## Nb2WPd (#65)
DFT (r2SCAN) results
volume: 16 Å³/atom

## Y3GeS2 (#71)
DFT (r2SCAN) results
centroid of the occupied S 3p PDOS (E_F = 0): -5.10 eV

## ScHf2Pd3 (P4/mmm)
DFT (r2SCAN) results
volume: 18 Å³/atom

## La3MgCo (#12)
DFT (r2SCAN) results
La–Co nearest-neighbor distance: 2.63 Å
shortest Mg–Mg distance: 2.97 Å

## BaAg5Al2 (Immm)
DFT (r2SCAN) results
avg. Bader vol. (Ba): 27.2 Å^3
avg. Bader vol. (Ag): 24.0 Å^3
avg. Bader vol. (Al): 13.1 Å^3

## CsBiHgTe3 (#63)
r2SCAN+rVV10 results
Hg–Te nearest-neighbor distance: 2.81 Å
Bi–Te nearest-neighbor distance: 3.14 Å
Cs–Te nearest-neighbor distance: 3.84 Å

## LiLaZn2H8 (#147)
hybrid DFT (HSE06) results
theoretical min. direct gap: 3.55 eV
theoretical band gap including spin-orbit coupling: 3.41 eV

## Ca3Ti2O7 (#139)
DFT (r2SCAN) results
pressure coefficient of the band gap dE_g/dP: 9.7 meV/GPa
theoretical band-gap deformation potential dE_g/d ln V: -1.62 eV
theoretical slope of the minimum direct gap vs. ln(V/V_0): -0.90 eV
inverse volume compressibility: 167 GPa

## Sc2Mg2Ni (#139)
DFT (r2SCAN) results
scandium 3d density of states at the Fermi energy per eV per scandium atom: 0.53
nickel 3d density of states at the Fermi energy per eV per nickel atom: 0.41

## Pt2AuZn6 (C2/m)
DFT (r2SCAN) results
CIE 1976 lightness: 83
CIELAB a*: -1
CIE 1976 b* coordinate: 5
C*: 5

## neodymium oxybromide (#129)
r2SCAN shifted to the HSE06 gap results
ordinary index n_o at 589 nm (E ⊥ c): 2.07
refractive index n in the crystallographic c direction at λ = 589 nm: 1.98

## Sc2Ru3Sn (P-3m1)
DFT (r2SCAN) results
mean imaginary part of the interband dielectric function from 800 to 2500 nm: 23

## Ba4Nd2Cd3Se10 (#36)
r2SCAN+rVV10 results
remark: 4f levels left out
energy above the convex hull: 6 meV/atom
density: 5.76 g/cc

## RhH2Cl6 (C2/c)
r2SCAN+rVV10 results
volume: 21 Å³/atom

## CsK2CdH5 (#140)
DFT (r2SCAN) results
electric field gradient V_zz at Cs: -5.06 ×10²¹ V/m²
asymmetry parameter of the electric field gradient at Cs: 0.00
Cs quadrupolar coupling magnitude: 0.420 MHz
highest Cs NQR frequency: 0.090 MHz
electric field gradient V_zz at K: -1.41 ×10²¹ V/m²
asymmetry parameter of the electric field gradient at K: 0.44

## indium vanadate (#30)
DFT (r2SCAN) results
V–O nearest-neighbor distance: 1.70 Å
In–O nearest-neighbor distance: 2.13 Å